Task: estimate the r²SCAN+rVV10 result for a surface Si atom (bonded to 3 Co and 3 Si, and to O of the adsorbate; 0.1 Å below the adsorbate-free surface's top heavy atom) beside intact adsorbed iPrOH on bare CoSi2(111), ending in a Si-Co-Si trilayer (coverage 0.91 per nm²).
Answer: shortest Si–Co bond 2.26 Å, maximum bond distance r_max(Si–Co) 2.28 Å, minimum bond distance r_min(Si–Si) 2.54 Å, longest Si-Si bond distance 2.58 Å and Si–O bond length to the adsorbate 1.86 Å